Simulation summary

Formula & Case & Theory & Remark & Log10 of the uptake rate on O-covered Ru over that on Si3N4 (250 °C) \\
\hline
Ru(0001), with a quarter layer of O in hcp hollows (2×2) versus amorphous Si3N4 with 4.3 NH2 and 4.3 NH per nm² & initial uptake of MoF6 with no inhibitor, precursor partial pressure 10 Pa & transition-state theory on r²SCAN+rVV10 (no better than guessing on published processes) & this method missed its lab check on sticking probabilities; first steps on ideal surfaces, not a film's selectivity; one patch of a glass that a learned potential made; the slab has a lower form; this approach missed its lab check on selectivity & 0.2 \\